Q: What does DFT (r2SCAN) give for TaV5C6 (C2/m)?
A: The V-projected spin moment magnitude from a calculation with spin-orbit coupling is 0.27 μ_B.

Q: What does DFT (r2SCAN) give for MoMn2SnN (P4/mmm)?
A: The Mn-projected spin moment magnitude from a calculation with spin-orbit coupling is 3.05 μ_B.

Q: What does DFT (r2SCAN) give for MgPtNbO6 (P4_2nm)?
A: The Pt-projected spin moment magnitude from a calculation with spin-orbit coupling is 0.19 μ_B and the total spin moment M_spin with spin–orbit coupling (SOC) is 0.68 μB per formula unit.

Task: estimate the r²SCAN+rVV10 result for LiHgUCl6 (P312).
Answer: U-projected spin moment magnitude from a calculation with spin-orbit coupling 1.03 μ_B

Task: estimate the r²SCAN+rVV10 result for FrYCuS3 (Cmcm).
Answer: Cu-projected spin moment magnitude from a calculation with spin-orbit coupling 0.38 μ_B and S-projected spin moment magnitude from a calculation with spin-orbit coupling 0.12 μ_B

Task: estimate the r²SCAN+rVV10 result for Li3CeY2Te6 (C2/m).
Answer: Ce-projected spin moment magnitude from a calculation with spin-orbit coupling 1.03 μ_B and total spin moment M_spin with spin–orbit coupling (SOC) 0.99 μB per formula unit

Q: What does DFT (r2SCAN) give for TlCeP2S6 (P21/c)?
A: The Ce-projected spin moment magnitude from a calculation with spin-orbit coupling is 0.99 μ_B and the total spin moment M_spin with spin–orbit coupling (SOC) is 0.99 μB per formula unit.

Q: What does DFT (r2SCAN) give for Ti3Sn (Pm-3m)?
A: The Ti-projected spin moment magnitude from a calculation with spin-orbit coupling is 1.07 μ_B and the total spin moment M_spin with spin–orbit coupling (SOC) is 3.99 μB per formula unit.

Q: What does r²SCAN+rVV10 give for neptunium pentachloride (NpCl5) (I4/m)?
A: The Np-projected spin moment magnitude from a calculation with spin-orbit coupling is 1.94 μ_B.

Task: estimate the DFT (r2SCAN) result for Sc5TiAu6 (Immm).
Answer: Ti-projected spin moment magnitude from a calculation with spin-orbit coupling 1.44 μ_B and total spin moment M_spin with spin–orbit coupling (SOC) 2.26 μB per formula unit

Task: estimate the r²SCAN+U result for PbFe2O(BO3)2 (R32).
Answer: Fe-projected spin moment magnitude from a calculation with spin-orbit coupling 3.68 μ_B

Task: estimate the r²SCAN+rVV10 result for K2HgAuCl6 (C2/m).
Answer: Au-projected spin moment magnitude from a calculation with spin-orbit coupling 0.38 μ_B

Task: estimate the r²SCAN+rVV10 result for Na2PuSbTe4 (P2/m).
Answer: Pu-projected spin moment magnitude from a calculation with spin-orbit coupling 4.77 μ_B

Task: estimate the DFT (r2SCAN) result for YHfIrO6 (P-31c).
Answer: Ir-projected spin moment magnitude from a calculation with spin-orbit coupling 0.72 μ_B and O-projected spin moment magnitude from a calculation with spin-orbit coupling 0.10 μ_B

Task: estimate the r²SCAN+rVV10 result for Sr2BiMnSe5 (Cmc2_1).
Answer: Mn-projected spin moment magnitude from a calculation with spin-orbit coupling 3.81 μ_B and total spin moment M_spin with spin–orbit coupling (SOC) 4.00 μB per formula unit

Task: estimate the DFT (r2SCAN) result for CmPtAs (P-6m2).
Answer: absolute local spin moment on curium including SOC 6.73 μ_B and total spin moment M_spin with spin–orbit coupling (SOC) 6.96 μB per formula unit